r²SCAN+D3(BJ)-ATM gives the (100) surface of LaO3 (Cmcm) (10.1 Å film) an electronic DOS in a window of about ±0.2 eV centered on the Fermi energy of 0.186 states/eV per atom.

r2SCAN meta-GGA gives the (010) surface of CsRbO2Cl (Cm) (9.7 Å film) an electronic DOS in a window of about ±0.2 eV centered on the Fermi energy of 1.341 states/eV per atom.

optB88-vdW predicts that the (010) face of Ba3Ge4 (Immm, #71) (5.0 Å slab) has an electronic DOS in a window of about ±0.2 eV centered on the Fermi energy of 0.841 states/eV per atom.

r2SCAN meta-GGA gives MnRu5Ga4 (P4/mmm) an electronic DOS in a window of about ±0.2 eV centered on the Fermi energy of 0.654 states/eV per atom, a spin polarization ratio near the Fermi energy of 31.73 % and a maximum local spin moment of 3.273 μ_B.

HISS predicts that the (100) face of GaIrSc (Pnma, #62) (6.3 Å slab) has an electronic DOS in a window of about ±0.2 eV centered on the Fermi energy of 0.488 states/eV per atom.

HSE06 hybrid DFT predicts that Mn5Nb4Zr (P4/mmm, #123) has an electronic DOS in a window of about ±0.2 eV centered on the Fermi energy of 0.237 states/eV per atom.

GGA-PBEsol predicts that the (100) face of Al4Ge2La2Rh (I4/mmm, #139) (4.3 Å slab) has an electronic DOS in a window of about ±0.2 eV centered on the Fermi energy of 0.474 states/eV per atom.

HSE06 hybrid DFT gives the (110) face of Al3Zn (P4/mmm, #123) (8.0 Å slab) an electronic DOS in a window of about ±0.2 eV centered on the Fermi energy of 0.358 states/eV per atom.

HISS predicts that the (100) face of Al3Ga2O8 (C2/m, #12) (4.5 Å slab) has an electronic DOS in a window of about ±0.2 eV centered on the Fermi energy of 0.420 states/eV per atom.

GGA-PBEsol gives the (100) face of Mo3Nb2W2 (C2/m, #12) (14.9 Å slab) an electronic DOS in a window of about ±0.2 eV centered on the Fermi energy of 0.703 states/eV per atom.

HSE06 hybrid DFT gives the (001) face of Bi2GaIn8 (Immm, #71) (8.1 Å slab) an electronic DOS in a window of about ±0.2 eV centered on the Fermi energy of 0.500 states/eV per atom.

r2SCAN meta-GGA predicts that the (101) surface of Hf3Zn2 (P4/mmm) (6.3 Å film) has an electronic DOS in a window of about ±0.2 eV centered on the Fermi energy of 0.990 states/eV per atom.